Simulation summary

Task: estimate the RPBE//rev-vdW-DF2 result for Al(CH3CH(CH2)CH3)(EtCp) adsorbed on Al-terminated Ni2Al3(10-11) (remark: the same calculation in rev-vdW-DF2 missed its lab check; an adsorbate's ring lies on the surface, and has nearly left its metal).
Answer: formation energy relative to Al(s), CH4(g) and H2(g) 11.03 eV

Task: estimate the RPBE//rev-vdW-DF2 result for CH3O on the TMM-covered Ru(0001) surface (2.9 TMM nm⁻²) (1.02 nm² cell, tmm: trimethylenemethane) (remark: the same calculation in rev-vdW-DF2 missed its lab check on clean surfaces).
Answer: reaction energy to form it from the gases CH4, H2O and H2 2.07 eV and adsorption energy penalty vs. the clean surface (positive = weaker binding) 0.89 eV

Q: What does r2SCAN+rVV10//rev-vdW-DF2 give for Ni(cyclo[C(CHCH3)CHCHCHCH]) adsorbed on Ni/Si-terminated NiSi(010) (axes b < a < c) (remark: the same calculation in rev-vdW-DF2 missed its lab check; a bond is so stretched that an adsorbate may be little more than its pieces)?
A: The formation energy relative to Ni(s), CH4(g) and H2(g) is 5.60 eV.

Task: estimate the r2SCAN+rVV10//rev-vdW-DF2 result for HfH(NH2) adsorbed on Hf/N-terminated HfN(100) (remark: the same calculation in rev-vdW-DF2 missed its lab check).
Answer: formation energy relative to Hf(s) and NH3(g) -1.48 eV

Q: What does r2SCAN give for oxygen vacancy near the GeO2/Ge(001) interface (0.4 Å into the amorphous GeO2 from interface 1, at a site bonded to 2 Ge, Fermi level at the VBM of Ge, against O2 molecules) (remark: one site in one model; not converged with the cell's size; not checked against measurements)?
A: The E_f (q = +2) is 4.39 eV.

Q: What does r2SCAN+rVV10//rev-vdW-DF2 give for NH2NH* on I-precovered Mo(321), 6.3 I nm⁻² (1.11 nm² cell) (remark: the same calculation in rev-vdW-DF2 missed its lab check on clean surfaces)?
A: The E_f (vs. NH3(g), H2(g)) is 0.33 eV and the adsorption energy penalty vs. the clean surface (positive = weaker binding) is 0.68 eV.

Task: estimate the RPBE//rev-vdW-DF2 result for CH3CCHC(CH3)O adsorbed on Al/Ru-terminated RuAl(110) (remark: the same calculation in rev-vdW-DF2 missed its lab check).
Answer: reaction energy to form it from the gases CH4, H2O and H2 5.76 eV

Task: estimate the r2SCAN result for an O vacancy near the interface of HfO2/SiO2 on Si(001) (model 2) (2.0 Å into the amorphous HfO2 from interface 3, the second interface of SiO2 with HfO2, at a site bonded to 3 Hf, Fermi level at the VBM of Si, against O2 molecules) (remark: one site in one model; not checked against measurements).
Answer: E_f (q = 0) 6.73 eV

Task: estimate the HSE06 result for oxygen interstitial (O_i) in amorphous In-Ga oxide with In:Ga = 1:1 (at a site where it rests at charge 0 as a peroxide ion, with O bonded to In at 2.26 Å, In at 2.31 Å, In at 2.41 Å, and O bonded to In at 2.16 Å, In at 2.30 Å, Fermi level at the conduction band minimum, against ½O2) (remark: a learned potential made the glass; not checked against measurements, and a related check on crystals missed; one site in one model).
Answer: E_f (q = 0) 1.06 eV and E_f (q = -2) -1.13 eV

Task: estimate the r2SCAN result for O-vacancy defect near the interface of an amorphous La2O3 film on amorphous HfO2 (4.9 Å into the amorphous La2O3 from interface 1, at a site bonded to 4 La, Fermi level at the VBM of amorphous La2O3, against O2 molecules) (remark: one site in one model; the defect moves or rebonds away from this site; not converged with the cell's size; a lower structure may be missing; not checked against measurements).
Answer: E_f (q = +2) 0.40 eV

Q: What does HISS give for Ti on Si's site near the interface of SiO2 on Si0.75Ge0.25(001) strained to Si (1.3 Å into the amorphous SiO2 from interface 1, at a site bonded to 4 O, Fermi level at the VBM of Si0.75Ge0.25, against hcp Ti and Si) (remark: one site in one model; a hybrid's energy for a metal is a doubtful reference; not checked against measurements)?
A: The E_f (q = 0) is -0.71 eV.

Q: What does HSE06 give for interstitial O near the interface of monoclinic HfO2(001) on amorphous SiO2 (2.1 Å into the monoclinic HfO2 from interface 1, bonded to 1 O at charge +2, bonded to 1 Hf + 2 Si at charge -2, Fermi level at the VBM of monoclinic HfO2, against O2 molecules) (remark: one site in one model; its depth differs with its charge; not checked against measurements)?
A: The E_f (q = +1) is -0.52 eV.